Computed values

When the removal of one surface atom as SiF2(g) on F adsorbed on clean Si(111)-2×2 (adatom and rest-atom structure), 2.6 atoms/nm² (surface unit cell of 1.53 nm²) is calculated with rev-vdW-DF2//r2SCAN+rVV10 (remark: not checked against measurements; a rebuilt layer, which a real surface needn't reach; an upper bound), the E_removal (easiest site found, any ligands from the surface) is 3.57 eV. We ran DFT-r2SCAN on lithium interstitial in amorphous Ti47N33O20 (largest-void insertion with ionic relaxation, mean of the per-site values) (remark: this method missed its lab check; a learned potential made the glass; single hops understate the barrier to diffusion) and found that its energy barrier of the most facile single hop is 0.71 eV and its E_sol(TS) of the lowest-barrier hop, ref. bulk Li is 0.03 eV. We ran r2SCAN+rVV10 on the reaction O-AlH2(NEtMe2)* + H2O → O-AlH(OH)(NEtMe2)* + H2 (co-reactant's ligand exchange; following O-H* + AlH3(NEtMe2) → O-AlH2(NEtMe2)* + H2; the grafted Al is bonded to one O of the surface) on α-cristobalite SiO2(101) with 4.9 single silanols per nm² (1.63 nm² cell) (remark: this method missed its lab check on barriers) and found that its transition-state energy above the adsorbed reactants is 0.47 eV, its transition state energy ETS referenced to the non-interacting reactants is -0.30 eV and its activation barrier for the reverse reaction, starting from the adsorbed products is 1.41 eV. We ran optB88-vdW//rev-vdW-DF2 on SiBr2N(CH3)2* → SiBrN(CH3)2* + Br* on the Si-terminated Mo5Si3(110) surface (remark: the same calculation in rev-vdW-DF2 missed its lab check) and found that its activation energy from the adsorbed reactant is 0.31 eV. We ran PBEsol on r2SCAN geometries on Be solute in hafnium diboride (HfB2) (P6/mmm) (chemical-potential range limited by precipitation of the pure elements or by vacancies forming spontaneously, without other compounds as competing phases) (remark: the same calculation in r2SCAN missed its lab check; may not be converged with the cell's size; this route is in doubt) and found that its equilibrium activation energy Q for diffusion via Hf vacancies in the Hf-rich limit, measured from its lowest-energy site is 15.13 eV and its activation energy for Hf-vacancy-mediated diffusion at equilibrium under B-rich conditions, referenced to the most stable site is 7.04 eV. We ran ωB97M-V/SMD//B3LYP-D4 on the 3rd TS for Si-N cleavage with H2F3⁻(aq) as the etching species and the Si(CH3)2(NH2)-NHSiH3 cluster standing in for SiCN (3 further explicit waters, etchant at 1 mol/L, associative path; at this point: Si-F forms) and found that its WBI(Si–N_leaving) is 0.50, its q_IAO(central Si) is 1.62 e, its partial charge on the leaving nitrogen from intrinsic atomic orbital analysis is -0.93 e and its Wiberg bond order of the Si–F bond being formed is 0.15. When Si2H6(ads) → 2 SiH3(ads) on TaSi2(10-12) (Si-terminated) with a preadsorbed Si coverage of 11.8 nm⁻² (1.53 nm² surface supercell) is calculated with harmonic transition-state theory on RPBE//rev-vdW-DF2, the log10 of the reverse rate coefficient in s⁻¹ per surface site at 300 °C, for unit coverages of the reacting species is -12.0 and the log₁₀ of the surface reaction probability per collision from the gas phase at 300 °C is -17.1. We ran LAK on r2SCAN geometries on a Ga atom (bonded to 4 O at 1.83 to 1.86 Å) (the lower in coupling of 2 such) in non-crystalline Ga-Zn oxide of metal composition Ga:Zn = 5:1 (defect-free, melt-quenched sample 6) (remark: such values missed their lab check; a learned potential made the glass) and found that its ⁷¹Ga C_Q is -12.6 MHz.